DFT results

## Ir6MnTa (P4/mmm), all spins aligned parallel
PBEsol results
lattice parameter a: 5.438 angstrom
unit-cell parameter c: 3.830 angstrom
mass density: 20.37 g cm⁻³
average nearest-neighbor distance: 2.689 angstrom

## AuMo2 (I4/mmm)
PBEsol results
atomic volume: 15.7 Å³ per atom

## C18H10Cl2 (P-1), at 2 GPa
r2SCAN+D3(BJ)-ATM results
remark: doubtful
electron effective mass m*: 4.12 m₀

## Hf3Se2Te4 (P-3m1)
HSEsol+SOC results
DOS within ~0.2 eV of EF: 0.189 states/eV per atom